{"formula": "tetragonal Hf1 O1 Sc2 Zr1", "sg": "P4/mmm", "xc": "r²SCAN", "average partial charge on scandium by Bader partitioning [e]": 1.23, "average partial charge on hafnium by Bader partitioning [e]": -1.25, "average partial charge on zirconium by Bader partitioning [e]": 0.33, "average partial charge on oxygen by Bader partitioning [e]": -1.54}
{"formula": "cubic Ba3 Ge4 Ir4", "sg": "I-43m", "xc": "r²SCAN", "average partial charge on barium by Bader partitioning [e]": 1.22, "average partial charge on iridium by Bader partitioning [e]": -0.92, "average partial charge on germanium by Bader partitioning [e]": 0.00}
{"formula": "orthorhombic Al5 Ni3 Sc2", "sg": "Cmc21", "xc": "r²SCAN", "average partial charge on scandium by Bader partitioning [e]": 1.51, "average partial charge on nickel by Bader partitioning [e]": -2.99, "average partial charge on aluminum by Bader partitioning [e]": 1.19}
{"formula": "lanarkite-type Pb2O(SeO4)", "xc": "r²SCAN", "average partial charge on lead by Bader partitioning [e]": 1.45, "average partial charge on selenium by Bader partitioning [e]": 2.94, "average partial charge on oxygen by Bader partitioning [e]": -1.17}
{"formula": "monoclinic Cs1 Np2 Se6", "sg": "C2/m", "xc": "r2SCAN+rVV10", "average partial charge on cesium by Bader partitioning [e]": 0.81, "average partial charge on neptunium by Bader partitioning [e]": 1.83, "average partial charge on selenium by Bader partitioning [e]": -0.75}
{"formula": "monoclinic K2 S6 Tc3", "sg": "C2/c", "xc": "r²SCAN", "average partial charge on potassium by Bader partitioning [e]": 0.83, "average partial charge on technetium by Bader partitioning [e]": 0.92, "average partial charge on sulfur by Bader partitioning [e]": -0.74}
{"formula": "tetragonal Cu5 In1 Sr1", "sg": "I-4m2", "xc": "r²SCAN", "average partial charge on strontium by Bader partitioning [e]": 1.31, "average partial charge on copper by Bader partitioning [e]": -0.29, "average partial charge on indium by Bader partitioning [e]": 0.16}
{"formula": "Cs2CdF5", "sg": "P4/mmm", "xc": "r²SCAN", "average partial charge on cesium by Bader partitioning [e]": 0.93, "average partial charge on cadmium by Bader partitioning [e]": 1.63, "average partial charge on fluorine by Bader partitioning [e]": -0.70}
{"formula": "monoclinic Au1 Sb2 Sr2", "sg": "C2/m", "xc": "r2SCAN+rVV10", "average partial charge on strontium by Bader partitioning [e]": 1.42, "average partial charge on gold by Bader partitioning [e]": -0.93, "average partial charge on antimony by Bader partitioning [e]": -0.95}
{"formula": "Sr5SnSi2", "sg": "I4/mcm", "xc": "r²SCAN", "average partial charge on strontium by Bader partitioning [e]": 1.28, "average partial charge on tin by Bader partitioning [e]": -2.58, "average partial charge on silicon by Bader partitioning [e]": -1.92}
{"formula": "tetragonal Gd1 P2 Tc2", "sg": "I4/mmm", "xc": "r²SCAN", "average partial charge on gadolinium by Bader partitioning [e]": 1.58, "average partial charge on technetium by Bader partitioning [e]": -0.05, "average partial charge on phosphorus by Bader partitioning [e]": -0.74}
{"formula": "monoclinic Ba3 Mo1 O9 Ti2", "sg": "C2/m", "xc": "r2SCAN+U", "average partial charge on barium by Bader partitioning [e]": 1.58, "average partial charge on titanium by Bader partitioning [e]": 2.36, "average partial charge on molybdenum by Bader partitioning [e]": 2.34, "average partial charge on oxygen by Bader partitioning [e]": -1.31}
{"formula": "cubic Ga1 Ir1 Pt1 Zn1", "sg": "F-43m", "xc": "r²SCAN", "average partial charge on iridium by Bader partitioning [e]": -0.79, "average partial charge on platinum by Bader partitioning [e]": -0.78, "average partial charge on zinc by Bader partitioning [e]": 0.68, "average partial charge on gallium by Bader partitioning [e]": 0.89}
{"formula": "orthorhombic B1 C1 V2", "sg": "Cmcm", "xc": "r²SCAN", "average partial charge on vanadium by Bader partitioning [e]": 1.38, "average partial charge on boron by Bader partitioning [e]": -1.04, "average partial charge on carbon by Bader partitioning [e]": -1.72}
{"formula": "monoclinic Er1 Ho1 K2 Te4", "sg": "P2/m", "xc": "r2SCAN+rVV10", "average partial charge on potassium by Bader partitioning [e]": 0.79, "average partial charge on holmium by Bader partitioning [e]": 1.81, "average partial charge on erbium by Bader partitioning [e]": 1.81, "average partial charge on tellurium by Bader partitioning [e]": -1.30}
{"formula": "cubic F6 Hf1 Sn1", "sg": "Fm-3m", "xc": "r²SCAN", "average partial charge on hafnium by Bader partitioning [e]": 2.92, "average partial charge on tin by Bader partitioning [e]": 1.75, "average partial charge on fluorine by Bader partitioning [e]": -0.78}